Calculations on one impact of a neutral 25 eV H atom on reconstructed F-terminated amorphous Al₂O₃ (θ_i = 0°, b = 1.32 Å from F at +0.7 Å and 1.45 Å from Al at −0.5 Å relative to the top, T_slab = 0 K) with r2SCAN molecular dynamics (remark: one trajectory, not a mean; a learned potential made the glass) yield a largest depth attained by H along the inward normal from the uppermost host atom (negative above it) of 1.50 angstrom, a projectile–Al d_min over the whole run of 0.91 angstrom, a projectile–F d_min over the whole run of 1.32 angstrom, a projectile–O d_min over the whole run of 0.62 angstrom, a maximum recoil energy of any Al target atom of 1.11 eV and a maximum recoil energy of any O target atom of 1.45 eV.